First-principles data

1. Sr2ZnNAs in P21/m, (010) surface, 8.0 Å film: N12-SX computed band gap 1.5 eV
2. CsAgS3 in C2/c: MACE-MPA-0 (machine-learned potential) lowest ω_opt(Γ) (< 0 if imaginary) 31.08 1/cm